When BeZnAt4 (C2) is calculated with optB86b-vdW (remark: doubtful: it includes the strain energy of another functional's geometry), the energy of mixing ΔE_mix (reference states: BeAt2 and ZnAt2, both in space group Ibam) is 7.321 meV atom⁻¹.